Simulation summary

## Al3Te5 in P21/c
r²SCAN results
cell volume per atom: 33.3 A^3/atom

## Dy1 Nb1 O6 Ti1 in #14
r²SCAN results
cell volume per atom: 11.7 A^3/atom

## As1 Ni1 V1 in #62
r²SCAN results
cell volume per atom: 13.2 A^3/atom

## CoSiSe in P21/c
r2SCAN+rVV10 results
cell volume per atom: 14.7 A^3/atom